First-principles data

| compound | space group | theory | valence-band separation Ev1 − Ev2 within the VBM spin channel [eV] | absolute VBM↑–VBM↓ separation [eV] |
|---|---|---|---|---|
| Cs2RbCeCl6 | Fm-3m, #225 | r2SCAN+U | 2.46 | 2.47 |